formula  system  functional  remark  result
the aqueous cleavage of the Si-N bond of Si(OH)3-NHSiH3 (a cluster model of silicon nitride) by H3PO4  2 further explicit waters, etchant at 1 mol/L, associative path  r²SCAN-D4/SMD//B3LYP-D4  this method missed its lab check; ωB97M-V's Si-N barriers are far below those from measured etch rates  ΔG‡ at 25 °C (maximum rise in G from the reactants or any prior minimum) 30.4 kJ mol⁻¹; log10 of the Eyring rate constant per bond (s⁻¹) at 25 °C and 1 M etchant 7.5
aqueous cleavage of the In-O bond of In(OH)2(H2O)-OGa(OH)2(H2O) (a cluster model of an oxide of In, Ga, Zn or Sn, such as IGZO or ITO) by HF with H3O⁺  3 additional explicit water molecules, 1 M preassociated etchant, incoming ligand binds to the metal first  ωB97M-V/C-PCM//B3LYP-D4  this method missed its lab check; the metal has fewer neighbors than in many solids, so may react far more easily than its film; the metal may hold too few waters; ωB97M-V's barriers on metals are below measured ones; forms with a further bridge, which can be much lower, were left out  ΔG‡ at 25 °C (maximum rise in G from the reactants or any prior minimum) 42.1 kJ mol⁻¹; log10(k_Eyring/s⁻¹) per bond at 25 °C with 1 mol/L pre-associated etchant 5.4
rupture of the silicon–oxygen bond of the low-k organosilicate model compound Si(OSiH3)(CH3)2-OSiH3 by the combined action of H3PO4 and H3O⁺ in an aqueous medium  with 3 additional explicit waters, etchant as a preformed complex at 1 M, direct adduct-free alternative to the lowest pathway located  PBE0-D3(BJ)/SMD//B3LYP-D4  this method missed its lab check  ΔG‡ at 25 °C (maximum rise in G from the reactants or any prior minimum) 95.3 kJ mol⁻¹
Si–N bond cleavage in Si(CH3)(NH2)2-NHSiH3 (SiCN cluster model) by HF with H3PO4 in aqueous solution  3 additional explicit water molecules, 1 M preassociated etchant, associative pathway  ωB97M-V/C-PCM//B3LYP-D4  this method missed its lab check; probably overstates the barrier, as another protonated group would leave first; another of the molecules may react from a side branch more easily; ωB97M-V's Si-N barriers are far below those from measured etch rates  ΔG‡ at 25 °C (maximum rise in G from the reactants or any prior minimum) 51.0 kJ mol⁻¹; log10(k_Eyring/s⁻¹) per bond at 25 °C with 1 mol/L pre-associated etchant 3.9